Simulation summary

interstitial Be in amorphous Ta4N5, initial guess: largest voids, structure relaxed, mean across sites
functional: DFT-r2SCAN
remark: this method missed its lab check; a learned potential made the glass; an estimate, as the glass settled further at some sites; single hops understate the barrier to diffusion
solution energy at the easiest hop's saddle against bulk Be: 0.73 eV

interstitial P in amorphous W2C, initial guess: largest voids, structure relaxed, mean across sites
functional: DFT-r2SCAN
remark: this method missed its lab check; a learned potential made the glass; an estimate, as the glass settled further at some sites; the glass settled further at some sites; single hops understate the barrier to diffusion
solution energy at the easiest hop's saddle against bulk P: 1.79 eV

interstitial Re in amorphous Cu50Ta50, initial guess: largest voids, structure relaxed, mean across sites
functional: PBEsol on r2SCAN geometries
remark: not checked against measurements; a learned potential made the glass; other atoms move most in some hops
solution energy at the easiest hop's saddle against bulk Re: 2.09 eV

an extra Ga atom in amorphous Ru46W28N26, relaxed from the largest voids, mean over sites
functional: RPBE on r2SCAN geometries
remark: the same calculation in r2SCAN missed its lab check; a learned potential made the glass; the glass settled further at some sites; an estimate, as the glass settled further at some sites; single hops understate the barrier to diffusion
solution energy at the easiest hop's saddle against bulk Ga: 1.34 eV